Calculated properties

We ran RPBE on r2SCAN geometries on vacancy-mediated Fe diffusion in AlCV2 (P63/mmc) (substitutional on the Al site, paired with V_Al) (remark: not checked against measurements) and found that its solute–vacancy binding energy (positive = attractive) is -0.07 eV.
When vacancy-mediated La diffusion in B2Hf (P6/mmm) (substitutional on the Hf site, paired with V_Hf) is calculated with DFT (r2SCAN) (remark: not checked against measurements; may not be converged with the cell's size), the solute–vacancy binding energy (positive = attractive) is -0.05 eV.
When vacancy-mediated Pt diffusion in CZr (Fm-3m) (substitutional on the C site, paired with V_C) is calculated with optB86b-vdW on r2SCAN geometries (remark: not checked against measurements), the solute–vacancy binding energy (positive = attractive) is 0.24 eV.
We ran DFT (r2SCAN) on vacancy-mediated Y diffusion in NTa (P-62m) (substitutional on the Ta site, paired with V_Ta) (remark: not checked against measurements; may not be converged with the cell's size) and found that its solute–vacancy binding energy (positive = attractive) is -0.37 eV.
When vacancy-mediated Ti diffusion in CTa2 (P-3m1) (substitutional on the Ta site, paired with V_Ta) is calculated with PBEsol on r2SCAN geometries (remark: not checked against measurements), the solute–vacancy binding energy (positive = attractive) is 0.16 eV.
When vacancy-mediated Ir diffusion in Ni3Si (Pm-3m) (substitutional on the Ni site, paired with V_Ni) is calculated with PBEsol on r2SCAN geometries (remark: not checked against measurements), the solute–vacancy binding energy (positive = attractive) is 0.16 eV.
We ran DFT (r2SCAN) on Bi migration by the vacancy mechanism in Nb4N3 (I4/mmm) (on Nb's site, paired with a vacancy of Nb) (remark: not checked against measurements; the host rearranges differently round the pair and the lone vacancy) and found that its solute–vacancy binding energy (positive = attractive) is 2.05 eV.
We ran RPBE on r2SCAN geometries on vacancy-mediated Sn diffusion in NNb2 (P-31m) (substitutional on the Nb site, paired with V_Nb) (remark: not checked against measurements; the host rearranges differently round the pair and the lone vacancy) and found that its solute–vacancy binding energy (positive = attractive) is 0.64 eV.
When vacancy-mediated Co diffusion in Al3Ni2 (P-3m1) (substitutional on the Ni site, paired with V_Ni) is calculated with DFT (r2SCAN) (remark: not checked against measurements), the solute–vacancy binding energy (positive = attractive) is 0.04 eV.
When vacancy-mediated Ga diffusion in AlRh (Pm-3m) (substitutional on the Al site, paired with V_Al) is calculated with RPBE on r2SCAN geometries (remark: not checked against measurements), the solute–vacancy binding energy (positive = attractive) is 0.11 eV.
We ran optB86b-vdW on r2SCAN geometries on Hf migration by the vacancy mechanism in Ta2N (P-31m) (on Ta's site, paired with a vacancy of Ta) (remark: not checked against measurements) and found that its solute–vacancy binding energy (positive = attractive) is 0.03 eV.
When Os migration by the vacancy mechanism in NbN (P-6m2) (on N's site, paired with a vacancy of N) is calculated with DFT (r2SCAN) (remark: not checked against measurements; may not be converged with the cell's size), the solute–vacancy binding energy (positive = attractive) is 2.03 eV.
We ran RPBE on r2SCAN geometries on vacancy-mediated Os diffusion in NiSi2 (Fm-3m) (substitutional on the Ni site, paired with V_Ni) (remark: not checked against measurements) and found that its solute–vacancy binding energy (positive = attractive) is 0.03 eV.
We ran PBEsol on r2SCAN geometries on vacancy-mediated Si diffusion in AlMo3 (Pm-3n) (from substitutional Si on the Mo sublattice plus an Mo vacancy, the most stable pair having Si on an Al site) (remark: not checked against measurements; the host rearranges differently round the pair and the lone vacancy) and found that its solute–vacancy binding energy (positive = attractive) is 1.30 eV.
We ran RPBE on r2SCAN geometries on vacancy-mediated Pt diffusion in CW2 (P-31m) (substitutional on the W site, paired with V_W) (remark: not checked against measurements) and found that its solute–vacancy binding energy (positive = attractive) is 0.30 eV.
When vacancy-mediated Zn diffusion in Ni2Si (Pnma) (Ni-site species + V_Ni pair, cell setting with b < a < c) is calculated with RPBE on r2SCAN geometries (remark: not checked against measurements), the solute–vacancy binding energy (positive = attractive) is 0.15 eV.